According to DD-r2SCANH, P substituting for O (site 2 of 2) in La3BiO6 [R-3] (1 in 24) has a calculated E_gap (HOMO-LUMO) of 2.297 eV, a M_tot per cell of 1 Bohr magnetons and a largest local magnetic moment (spin contribution) of 0.563 Bohr magnetons.

According to r2SCAN meta-GGA, PbCo2F6 [P-31m] has a calculated E_gap (HOMO-LUMO) of 1.736 eV.

At the BEEF-vdW level, Pb substituting for Ag (site 2 of 2) in MgAg2SnTe4 [I-4] (1 in 8) shows a calculated E_gap (HOMO-LUMO) of 0.000 eV.

At the HSE06 hybrid DFT level, a neutral Ag vacancy (site 1 of 2) in AgS2 [P2/c] (24-atom cell) shows a calculated E_gap (HOMO-LUMO) of 0.000 eV.

According to r2SCAN+rVV10, monoclinic Ga3In4Sb7 [Cm] has a calculated E_gap (HOMO-LUMO) of 0.000 eV.

According to DFT (PBEsol), a Br substitutional on Se in orthorhombic Sb2SeTe2 [Pnma] (substitution level 1/8) has a calculated E_gap (HOMO-LUMO) of 0.000 eV.

At the HSE06 hybrid DFT level, Te substituting for Cl in GdWO4Cl [C2/m] (1 in 4) shows a calculated E_gap (HOMO-LUMO) of 1.718 eV, a M_tot per cell of 29 Bohr magnetons and a largest local magnetic moment (spin contribution) of 6.946 Bohr magnetons.

At the HSE06 hybrid DFT level, a Sb substitutional on Sn (site 1 of 4) in monoclinic Sn4Pb4S7Se [Pm] (substitution level 1/8) shows a calculated E_gap (HOMO-LUMO) of 0.000 eV.